Calculated properties

Compound & Space group & Case & Theory & Remark & Valence band maximum below the vacuum level [eV] & expt. \\
\hline
SnSSe & P3m1 & two-dimensional crystal, 3 layers & revPBE+D3(BJ) & doubtful & 5.7 & - \\
InAlP₂ & R3m & (112̄0) facet, 4.0 Å film & DFT (LDA) & - & 5.9 & - \\
zinc-blende AlP & - & (110) facet, 5.8 Å film & DFT-r2SCAN & - & 5.8 & - \\
alpha-LiFeO2-type LiInO₂ & - & (001) facet, 9.5 Å film & HSE06@PBE & - & 6.4 & - \\
SiC & P63/mmc & (10-10) surface, 4.9 Å film & DFT-PBEsol & - & 5.8 & SiC (phase not stated): ionisation energy 6.46 eV (p-type; sum of electron affinity and band gap) \\
SnO & Pmn21 & sheet, 2 layers & HSE06+D3(BJ)-ATM & - & 5.7 & SnO (P4/nmm): ionisation energy 4.65 eV (film, p-type, measured in air, photoelectron spectroscopy in air) \\
Ca₄P₂O & I4/mmm & (100) facet, 11.1 Å film & DFT-PBEsol & - & 2.9 & - \\
GaAl4As5 & Cm & (010) surface, 4.0 Å film & DFT-r2SCAN & - & 5.8 & - \\
Bi₃SbS₂Te₄ & Cm & (010) facet, 8.5 Å film & DFT-PBEsol & - & 4.6 & - \\
ZrSSe & P3m1 & sheet, 2 layers & DFT (LDA) & doubtful & 6.0 & - \\
InGaZnO4 & R3m & (11-20) surface, 6.7 Å film & DFT (LDA) & - & 6.7 & - \\
θ-Al₂O₃ & C2/m & (001) facet, 5.5 Å film & DFT-PBEsol & - & 6.6 & - \\
Li3AgPCl & R3m & (11-20) surface, 14.2 Å film & DFT-r2SCAN & - & 4.5 & - \\
NbN & I4₁md & (110) facet, 7.1 Å film & DFT-r2SCAN & - & 2.8 & - \\
BaSrCl₄ & P4/mmm & (101) facet, 8.2 Å film & DFT-PBE & - & 7.1 & - \\
HfO₂ & Pbca & (001) facet, 5.0 Å film & DFT-PBEsol & - & 7.4 & - \\
InGaSe₂ & R3m & two-dimensional crystal, 2 layers & rVV10 & doubtful & 5.5 & - \\
MoSeS & C2/m & two-dimensional crystal, 2 layers & r2SCAN+rVV10 & - & 5.5 & - \\
Si₃Ge₂Sn & Imm2 & (010) facet, 6.0 Å film, hydrogen-capped & PW91 & - & 4.6 & - \\
BiSb₃Te₆ & Pm & two-dimensional crystal, 1 layer & DFT (LDA) & - & 5.3 & - \\
Na₃Li₃Sb₂ & P3m1 & (112̄0) facet, 7.6 Å film & PBE+D3 & - & 3.4 & - \\
Na₅LiC₆ & Imm2 & (010) facet, 6.1 Å film & WC & - & 4.4 & - \\
Hf₂Sn₂S₃Se₅ & Cm & two-dimensional crystal, 1 layer & PBE+D3(BJ) & doubtful & 6.0 & - \\
InGa₂N₃ & Cmc2₁ & (100) facet, 5.0 Å film & PBE+D3(BJ) & - & 5.9 & - \\